{"compound": "CF2 + I⁻ channel of DEA to gaseous CF2I", "method": "PBE0-D3(BJ)//ωB97X-D3(BJ)", "remark": "not checked against measurements", "thermochemical threshold energy at 0 K [eV]": -1.87}
{"compound": "a-InGaZnO (In:Ga:Zn = 2:1:2)", "system": "Zn atom (bonded to 4 O; 2.56 Å from the defect) at interstitial H (charge +1; as a hydroxyl; nearest metals Zn at 2.4 Å, In at 2.5 Å, Ga at 2.5 Å, Ga at 2.5 Å and Zn at 2.6 Å)", "method": "r2SCAN meta-GGA", "remark": "not checked against measurements; a learned potential made the glass; without the cell's charged background, about 0.2 eV higher per unit of positive charge; with the core hole its sign may differ", "initial-state Zn 1s binding-energy shift (relative to its element's mean in the defect-free film) [eV]": 0.05, "initial-state Zn 1s binding-energy shift (relative to the same atom without the defect) [eV]": 0.15}
{"compound": "3C-SiC", "system": "Gd_C, with the pure elements as reservoirs", "method": "rev-vdW-DF2 with HSE06 band edges", "remark": "not converged with the cell's size; the guest's 4f shell is frozen; not checked against measurements", "formation energy with Fermi level in mid gap [eV]": 8.90, "most stable charge with Fermi level in mid gap [e]": 2}
{"compound": "TiN(001)/amorphous HfO2/TiN(001) with an excess of 5.2 O atoms nm⁻²", "system": "model's 5 Hf atoms bonded to seven O and one N in the amorphous HfO2 in a stack", "method": "PBEsol on r2SCAN geometries", "remark": "atoms' shifts narrowly missed their lab check; one small model of the interface; the stack has a lower, rebuilt form; the shift's zero is unsure by a few tenths of an eV; the frozen core made Hf's shifts 21% too large in test molecules", "mean initial-state Hf 4f binding-energy shift (relative to the mean line 3 to 5.5 Å from the metal in the amorphous HfO2) [eV]": 0.15, "lowest initial-state Hf 4f binding-energy shift (relative to the mean line 3 to 5.5 Å from the metal in the amorphous HfO2) [eV]": -0.08, "highest initial-state Hf 4f binding-energy shift (relative to the mean line 3 to 5.5 Å from the metal in the amorphous HfO2) [eV]": 0.43}
{"compound": "SbCl2(NH3)⁺ formation from gas-phase SbCl3(NH3) (e⁻ + SbCl3(NH3) → SbCl2(NH3)⁺ + Cl + 2e⁻)", "method": "ωB97M-V//ωB97X-D3(BJ)", "remark": "not checked against measurements", "thermochemical threshold energy at 0 K [eV]": 9.96}
{"compound": "wurtzite GaN", "system": "As_Ga, charge +1, spin 1/2, about C3v symmetry, nucleus: Ga with 4 N at 1.95 Å, 3.03 Å from the atom with the most spin", "method": "DD-PBE0 on HSE06 geometries", "remark": "this charge is never the stable one; the isotropic part lacks core polarization", "isotropic ⁶⁹Ga hyperfine coupling a [MHz]": -9.96, "axial ⁶⁹Ga hyperfine coupling b (A∥ = a + 2b) [MHz]": 0.57}
{"compound": "a single Cl adatom on Ir(111)", "method": "transition-state theory on PBEsol with r2SCAN+rVV10's prefactor", "remark": "the same calculation in r2SCAN+rVV10 missed its lab check on barriers", "rate per path of hopping in the easiest direction (25 °C) [s⁻¹]": 8.4e+09, "rate per path of hopping in the easiest direction (100 °C) [s⁻¹]": 2.9e+10, "rate per path of hopping in the easiest direction (250 °C) [s⁻¹]": 1.2e+11}
{"compound": "gas-phase dissociative ionization e⁻ + SnMe3(OMe) → SnMe3 + OCH3⁺ (rearranged) + 2 e⁻", "method": "PBE0-D3(BJ)//ωB97X-D3(BJ)", "remark": "not checked against measurements", "thermochemical threshold energy at 0 K [eV]": 10.67}
{"compound": "wurtzite ZnO", "space_group": "P63mc, No. 186", "system": "Ru_Zn, in its lowest form at each charge", "method": "HSE06 hybrid DFT", "remark": "not checked against measurements", "relaxation volume (charge 0) [Å³]": 6.4, "slope of the formation energy with tensile biaxial strain in the (001) plane (charge 0) [meV/%]": -75, "slope of the formation energy with tensile strain under uniaxial stress along [100] (charge 0, minimum over orientations) [meV/%]": -36, "slope of the formation energy with tensile strain under uniaxial stress along [100] (charge 0, maximum over orientations) [meV/%]": -14}
{"compound": "a-InGaZnO (In:Ga:Zn = 2:2:1)", "system": "Ga atom (bonded to 5 O; 3.87 Å from the defect) at interstitial H (charge -1; as H on metal; nearest metals Zn at 1.6 Å, In at 1.9 Å, In at 3.0 Å, Zn at 3.3 Å and Zn at 3.3 Å)", "method": "LAK on r2SCAN geometries", "remark": "such values missed their lab check; a learned potential made the glass; usually not the lowest form at this charge; includes a lasting rearrangement of the glass", "quadrupole coupling C_Q of ⁷¹Ga [MHz]": 27.3}
{"compound": "Ge(100)-(2×1) with each dimer carrying OH on one atom and H on the other, OH always on the same side of the row", "system": "reaction O-H* + HfCl4 → O-HfCl3* + HCl (first ligand exchange), 1.28 nm² cell", "method": "RPBE//r2SCAN+rVV10", "remark": "r2SCAN+rVV10 missed its lab check on barriers", "activation barrier (from the adsorbed state) [eV]": 0.78, "transition-state energy (relative to the separated reactants) [eV]": 0.65, "reverse barrier (from the adsorbed products) [eV]": 0.20, "overall barrier (largest rise from any state to a later one, desorption included) [eV]": 0.78}
{"compound": "nitrided SiO2/Si(110)", "system": "N atom (bonded to 3 Si at 1.72 to 1.75 Å; 0.0 Å from the defect's centre; 0.2 Å into the Si from the interface) at an N dangling bond (backed by two Si) (charge 0; spin moment 1 μB; 0.2 Å into the Si from the interface) in a stack", "method": "PBEsol ΔSCF on HSE06 geometries", "remark": "atoms' shifts narrowly missed their lab check; one small model of the interface; the mean of any spin-split line; the defect has rebonded away from its first site", "core-level N 1s binding energy (from the valence band maximum of Si, calibrated to one measured line) [eV]": 397.40}
{"compound": "unsupported (100) thin film of polar orthorhombic HfO2 (space group Pmn21) with a thickness of 7 metal-atom layers", "system": "indexed on a 3.4 × 5.1 × 3.8 Å cell, bare", "method": "PBEsol on r2SCAN+rVV10 geometries", "remark": "not checked against measurements", "energy of the crystal that it was cut from relative to the bulk monoclinic (P21/c) phase [meV per cation]": 115.1}
{"compound": "gas-phase negative ion formation via e⁻ + Nb(O)H3 → Nb(O)H2⁻ + H", "method": "ωB97M-V//ωB97X-D3(BJ)", "remark": "not checked against measurements", "thermochemical threshold energy at 0 K [eV]": 1.37}
{"compound": "zinc-blende AlP", "system": "F_P", "method": "G0W0 from r2SCAN + r2SCAN relaxation energies", "remark": "a charge may not be stable; not converged with the cell's size; not checked against measurements", "transition level above valence band (+2/+1) [eV]": 1.43, "transition level above valence band (+1/0) [eV]": 1.30}
{"compound": "NH3(ads) → NH2(ads) + H(ads) on HfSi(210) (Si termination, b < c < a setting)", "method": "rev-vdW-DF2", "remark": "this method missed its lab check", "activation barrier from the adsorbed reactant [eV]": 1.18, "energy of the transition state relative to the gas-phase reactant [eV]": -0.13}
{"compound": "Mo(CH3C(O)CHC(CH2)O) adsorbed on Mo(111)", "method": "rev-vdW-DF2", "shortest bond from adsorbate Mo to surface Mo [Å]": 2.44, "shortest bond from adsorbate C to surface Mo [Å]": 2.27, "shortest bond from adsorbate O to surface Mo [Å]": 2.12, "shortest bond from adsorbate H to surface Mo [Å]": 2.09, "Mo-C bond length within the adsorbate [Å]": 2.42, "longest C-C bond length within the adsorbate [Å]": 1.51}
{"compound": "Ag on Se's site in free-standing monolayer 2H-MoSe2", "method": "rev-vdW-DF2", "most stable charge with Fermi level in mid gap [e]": 0.00}
{"compound": "Si(100)-(2×1) with mixed OH/H termination, one OH and one H on every dimer, all OH on a common side of the row", "system": "etch step (*Si)2(*SiH)Si(OH) + HF(g) → (*Si)2(*SiH)SiF + H2O(g) (HF replacing OH), 1.18 nm² cell", "method": "HSE06-D3(BJ)//r2SCAN+rVV10", "remark": "not checked against measurements", "adsorption energy before reaction (negative if bound) [eV]": -0.69, "reaction energy (from the separated reactants to the separated products) [eV]": -0.30, "reaction energy (from the separated reactants to the adsorbed products, before desorption) [eV]": -0.67, "desorption energy of the gaseous product [eV]": 0.37}
{"compound": "a-InGaZnO (In:Ga:Zn = 1:1:2)", "system": "H atom (neighbours Zn at 1.67 Å (which has 4 O), In at 2.19 Å (5 O); nearest O at 2.17 and 2.40 Å) with the most spin in its sphere at interstitial H (charge 0; as H on metal; nearest metals Zn at 1.7 Å, In at 2.2 Å, Zn at 2.4 Å, Zn at 2.6 Å and Zn at 3.2 Å)", "method": "LAK on r2SCAN geometries", "remark": "a learned potential made the glass; the structure isn't a minimum in HSE06; this form is never the stable one in HSE06", "isotropic ¹H hyperfine coupling [MHz]": 717, "principal ¹H hyperfine value (smallest in size) [MHz]": 714, "principal ¹H hyperfine value (middle in size) [MHz]": 717, "principal ¹H hyperfine value (largest in size) [MHz]": 721}
{"compound": "amorphous Ga-Zn oxide (Ga:Zn = 2:1)", "system": "Ga atom (neighbours O at 1.86, 1.89 and 1.91 Å; nearest metal Zn at 2.80 Å; 2.72 Å from the defect) with the most spin in its sphere at an O vacancy holding one H (charge 0; as H on metal; the missing O was bonded to 2 Ga and 1 Zn; nearest metals Zn at 1.9 Å, Ga at 2.0 Å, Ga at 2.5 Å, Ga at 2.7 Å and Ga at 3.2 Å)", "method": "HSE06 on r2SCAN geometries", "remark": "not checked against measurements; a learned potential made the glass; this method's Ga and In couplings were 30 to 70% too small in two measured radicals; the isotropic part lacks core polarization; this form is never the stable one in HSE06", "isotropic ⁶⁹Ga hyperfine coupling [MHz]": 3317, "principal ⁶⁹Ga hyperfine value (smallest in size) [MHz]": 3243, "principal ⁶⁹Ga hyperfine value (middle in size) [MHz]": 3244, "principal ⁶⁹Ga hyperfine value (largest in size) [MHz]": 3466}
{"compound": "hydroxylated MgO(111) with 6.6 of its 13.1 bridging OH groups per nm² replaced by Cl", "system": "reaction OH(surface) + 1/2 Cl2(g) → Cl(surface) + 1/2 O2(g) + 1/2 H2(g), 0.92 nm² cell", "method": "RPBE//r2SCAN+rVV10", "remark": "not checked against measurements", "mean reaction energy (from zero up to this coverage) [eV]": 1.74}
{"compound": "cleavage of hydrogen from surface-bound CH3OH, with CH3O and H both staying adsorbed, on C54-TiSi2(111) terminated by silicon", "method": "r2SCAN+rVV10//rev-vdW-DF2", "remark": "the same calculation in rev-vdW-DF2 missed its lab check", "activation barrier from the adsorbed reactant [eV]": 0.54, "energy of the transition state relative to the gas-phase reactant [eV]": -0.02}
{"compound": "fluorine on oxygen's site in a stack of monoclinic ZrO2(010) sandwiched between TiN(001) electrodes with 5.5 more oxygen atoms per nm²", "system": "7.3 Å from the electrode's outer plane at interface 1, in the monoclinic ZrO2, at a site bonded to 3 Zr, 9.2×10¹³ per cm²", "method": "r2SCAN meta-GGA", "remark": "one site in one model; not checked against measurements", "formation energy at the electrode's Fermi level (against F2 molecules and O2 molecules) [eV]": -0.37}
{"compound": "Si(001)-(2×1) with no spectator adsorbates around the reaction site", "system": "reaction BH2* → BH* + H* (decomposition of an adsorbed fragment; the group's H moves to a surface Si atom that is three or more bonds from its site, and its B atom bonds to a surface Ge atom that is bonded to its site) at the two atoms of one dimer (Ge-BH2 and Ge-H), 2.36 nm² cell", "method": "rev-vdW-DF2//r2SCAN+rVV10", "remark": "not checked against measurements; the surface rearranged as it relaxed", "reaction energy (to the product, at the best site found) [eV]": -0.81}
{"compound": "AlMe2(OiPr) adsorbed on bare Ta(110)", "system": "coverage 0.81 per nm², reacted: split into AlC5H12O (on Ta) and H (on Ta), 1 C-H bond opened", "method": "rev-vdW-DF2", "remark": "the same calculation in r2SCAN+rVV10 missed its lab check; counts from the monomer, though the vapour can be largely dimers; other products may be lower", "reactive adsorption energy from the gas (negative if exothermic) [eV]": -3.80}
{"compound": "amorphous Al2O3 film surface with an areal OH density of 7.2/nm²", "system": "methoxo(methyl)bis(methylcyclopentadienyl)hafnium adsorbed, 2.22 nm² cell", "method": "HSE06-D3(BJ)//r2SCAN+rVV10", "remark": "not checked against measurements; includes a rearrangement of the surface; one patch of a glass that a learned potential made; the slab has a lower form", "molecular adsorption energy (negative if bound) [eV]": -1.51}
{"compound": "Ta-doped 2H-WS2 (P63/mmc) with 3.12% of W sites substituted (5.7×10²⁰ cm⁻³)", "system": "bulk layered crystal, periodic array of neutral dopants, at the undoped r2SCAN+rVV10 lattice, no spin-orbit coupling", "method": "HSE06 on r2SCAN+rVV10 geometries", "remark": "this method missed its lab check", "computed change in the band gap (undoped host with as many holes in jellium) [eV]": -0.045, "optical effective mass (undoped host with as many holes in jellium) [m_e]": 0.694, "unscreened plasma energy (undoped host with as many holes in jellium) [eV]": 1.07}
{"compound": "α-cristobalite SiO2(101) surface with 4.9 single silanol groups per nm²", "system": "surface O atom (bonded to Si, and to Hf of the adsorbate; 0.4 Å below the adsorbate-free surface's top heavy atom) beside the adsorbed product of the step O-H* + Hf(OiPr)4 → O-Hf(OiPr)3* + iPrOH, coverage 0.61 per nm²", "method": "PBEsol ΔSCF on r2SCAN+rVV10 geometries", "remark": "its lab check passed, but had no case like this; the product may have lower forms", "core-level O 1s binding energy (from the vacuum level of the adsorbate-free surface, calibrated to one measured line) [eV]": 536.82, "core-level O 1s binding-energy shift (relative to the substrate's own line) [eV]": -1.12}
{"compound": "ceria (CeO2)", "space_group": "Fm-3m, No. 225", "system": "Cr_i", "method": "DD-RSH-CAM", "remark": "this charge state isn't settled", "distance from the Cr atom to its nearest neighbour, O (charge +6) [Å]": 1.81, "distance from the Cr atom to its nearest neighbour, O (charge +5) [Å]": 1.69, "distance from the Cr atom to its nearest neighbour, O (charge +4) [Å]": 1.80, "distance from the Cr atom to its nearest neighbour, O (charge +3) [Å]": 1.97, "distance from the Cr atom to its nearest neighbour, O (charge +2) [Å]": 2.20}
{"compound": "the reaction SiCl2F2* → SiClF2* + Cl* on Si-terminated PtSi(011) (axes b < a < c)", "method": "rev-vdW-DF2", "remark": "not checked against measurements", "reaction energy (each species adsorbed separately) [eV]": -1.33}
{"compound": "reaction TaH* + H* → Ta* + H2* on N-terminated ε-TaN(10-11)", "method": "rev-vdW-DF2", "remark": "this method missed its lab check; probably too high; no saddle, and the path may rise further; a reactant or product has no intact minimum", "energy of the proposed path's top above the separately adsorbed reactants [eV]": 2.05}